Computed values

Crystal & System & Functional & Remark & Stable charge across the gap of 4H-SiC [e] \\
\hline
silicon dangling bond (three oxygen neighbors) with added fluorine near the interface between SiO$_{2}$ and the polar faces of 4H-SiC & d = 4.6 Å into a-SiO$_{2}$ from interface 1, 4H-SiC(0001) Si face / a-SiO$_{2}$ & HISS & one site in one model; shallow levels aren't counted; a lower structure may be missing & 0.00 \\